Simulation summary

KGaPH [P3m1] by r2SCAN => mean electron mass 0.18 electron masses
Na2Cm2Ti3O10 [I4/mmm] by r2SCAN => mean electron mass 0.66 electron masses
NbFeOsAl [F-43m] by r2SCAN => mean electron mass 0.24 electron masses
rubidium tellurite [P-3] by r2SCAN => mean electron mass 1.20 electron masses
CaScS2F [P4/nmm] by r2SCAN => mean electron mass 0.46 electron masses
KPb2SbCl8 [P2/m] by r²SCAN+rVV10 => mean electron mass 0.68 electron masses
Tl2SrTa2O7 [C2/m] by r²SCAN+rVV10 => mean electron mass 0.48 electron masses
C20H18N2O6 [P-1] by r²SCAN+rVV10 => mean electron mass 2.60 electron masses
CeHTe [P-6m2] by r2SCAN => mean electron mass 2.10 electron masses
monoclinic rubidium dihydrogen phosphate [P21/m] by r2SCAN => mean electron mass 0.50 electron masses
CdMn2Cl6 [C2/m] by r²SCAN+U+rVV10 => mean electron mass 0.56 electron masses
RbHgBeF6 [C2] by r2SCAN => mean electron mass 24.00 electron masses